First-principles data

SrCu (space group No. 166), -3% strain applied along the [0001] axis by DFT (PBEsol) (remark: without LO-TO splitting) -> highest zone-center phonon 183 cm⁻¹
Zr6WPt (space group I4/mmm), at 4.5 GPa by AM05 -> volume 19.3 Å³ per atom
CsPdBr3 (space group C2/m) by HSE06 hybrid DFT -> calculated band gap 2.70 eV
Ag2PbBr4 (space group No. 12), biaxial ε_∥ = +0.75%, (010) plane by GFN1-xTB (tight binding) (remark: doubtful: it relaxed to a cell whose proportions differ from the given one's by over 8%) -> lowest optical phonon at the zone centre (negative if imaginary) 30.04 cm⁻¹
Mg2Al2S3Te2 (space group No. 164) by PBEsol+D3 -> electron effective mass 0.34 electron masses
NaAgO (space group No. 67) by r2SCAN meta-GGA -> calculated band gap 1.20 eV
MgCdHgZnO4 (space group Cm) by r2SCAN meta-GGA -> formation energy -1.45 eV per atom
YZrCu2Ga2 (space group No. 187) by HSE06 hybrid DFT (remark: without LO-TO splitting) -> highest zone-center phonon 231 cm⁻¹